Computed values

| formula | symmetry | case | functional | remark | result |
|---|---|---|---|---|---|
| Sr6CuAg5Zn6 | P-62m, No. 189 | - | r²SCAN | - | density 5.771 g/cm³; mean distance to the nearest neighbour 2.913 Å; lattice constant a 7.579 Å; lattice constant c 8.796 Å; mean distance from Ag to its 9 nearest neighbours 3.099 Å; mean distance from Cu to its 9 nearest neighbours 2.800 Å |
| CuNiO2(100) slab | C2/m, No. 12 | 12.1 Å film | PBEsol | - | density of states within about 0.2 eV of the Fermi level 0.329 states/eV per atom; spin polarisation near the Fermi level 62.16 %; largest spin moment on one atom 1.161 μB |
| Y3ScAg2(101) slab | P4/mmm, No. 123 | 17.0 Å film | r²SCAN | - | work function 3.4 eV |
| ordered PbSe0.5Te0.5 | Pm, No. 6 | Br substituting for Te (site 2 of 3), 1 in 6 | HSE06 | doubtful: it includes the strain energy of another functional's geometry | substitution energy -0.1 eV |
| calcium orthovanadate (Ca3V2O8) | C2/m, No. 12 | - | r²SCAN | - | hole mass (harmonic mean over directions) 2.353 m_e |
| L10 FePt | P4/mmm | In substituting for Pt, 1 in 16 | PBEsol+DMFT | - | largest lasting moment of a d shell in the paramagnet 2.661 μB; largest instantaneous moment of a d shell 2.863 μB |
| K3OBr(100) slab | P4/mbm, No. 127 | 14.5 Å film | HISS | doubtful: it includes the strain energy of another functional's geometry | surface energy 0.3 J/m² |
| Ba2Sc2O5 | P4/mmm | - | optB88-vdW+U | - | theoretical widest gap near the Fermi level 1.585 eV; theoretical gap between filled and empty levels 1.585 eV |
| D019 Co3Pt | P63/mmc | (0001) surface, 8.2 Å film | LDA | - | magnetic moment 1.4 μB per atom |
| BeZnSe2 | P-4m2, No. 115 | Cl substituting for Se, 1 in 16 | BLYP | doubtful: it includes the strain energy of another functional's geometry | substitution energy 1.9 eV |
| Zr6Ga2Al(10-10) slab | P-62m, No. 189 | 6.5 Å film | HSE06 | - | work function 3.5 eV |
| BaFe2P2O8 | R-3, No. 148 | - | PBEsol | - | formation energy -2.2 eV per atom |
| Sc6As4SeS | C2 | - | PET-OMat-S (machine-learned potential) | - | shear modulus (Hill average) 54.01 GPa; Young's modulus (Hill average) 133.8 GPa; highest zone-centre vibration of the computed cell 260.1 cm⁻¹; energy of mixing from Sc3As2Se and Sc3As2S in the C2/c structure 0.550 meV/atom; Poisson's ratio (Hill average) 0.239; longitudinal speed of sound in a polycrystal 5.811 km/s |
| La6GeTe3S2 | C2/m, No. 12 | - | PBEsol | - | formation energy -1.7 eV per atom |
| CuInSiTe4 | I-4 | S substituting for Te, 1 in 20 | HSE06 | - | theoretical widest gap near the Fermi level 1.862 eV; theoretical gap between filled and empty levels 1.862 eV |
| SrCuP | P-6m2 | (11-20) surface, 18.2 Å film | r²SCAN+SOC | - | work function 2.9 eV |
| Fe5Co4 | I4/mmm | - | PBEsol | - | formation energy 0.0 eV per atom |
| Zr3Ti2Ir3 | P63/mcm | neutral Ir vacancy, 32-atom cell, from the pure elements | PBEsol | - | formation energy 3.7 eV |
| Mn2Fe2NiPd2 | I4mm | - | MACE-MPA-0 (machine-learned potential) | - | formation energy 0.0 eV per atom |
| wolframite-type nickel molybdate | P2/c, No. 13 | Se substituting for Mo, 1 in 4 | PBEsol+DMFT | not the ground state | largest lasting moment of a d shell in the paramagnet 1.823 μB; largest instantaneous moment of a d shell 1.877 μB |
| Ge3Si2C3 | Fmm2, No. 42 | - | HSE06 | - | lattice constant a 6.690 Å; lattice constant b 6.768 Å; lattice constant c 9.400 Å |
| CaPb3Mo2O10 | Pmm2, No. 25 | - | r²SCAN+rVV10 | doubtful: the cell and its end members may not have kept one structure | energy of mixing from Pb2MoO5 and Ca2MoO5 in the I4mm structure 0.086 meV/atom |
| In2ZrTe3(010) slab | C2/m, No. 12 | 12.8 Å film | HSE06 | - | ionization energy 4.7 eV |
| Rh2Pt5 | C2/m, No. 12 | - | r²SCAN | - | density of states within about 0.2 eV of the Fermi level 1.786 states/eV per atom |